aq. reaction producing H2O + GeF(OH)2(OGeH3) from H2O2 + GeF(OH)2(GeH3), non-ionized species at 1 mol·L⁻¹ in pure water, solvent not modeled explicitly by ωB97M-V/C-PCM//B3LYP-D4 (remark: checked against only a few measurements) => Δ_rG(25 °C) -355.9 kJ mol⁻¹
the aqueous reaction HBr + Zn(OH)(SH)(H2O)2 → H2S + ZnBr(OH)(H2O)2, undissociated molecules at 1 mol/L in pure water, no explicit solvent by r2SCAN-D4/SMD//B3LYP-D4 (remark: checked against only a few measurements) => Δ_rG(25 °C) -68.6 kJ mol⁻¹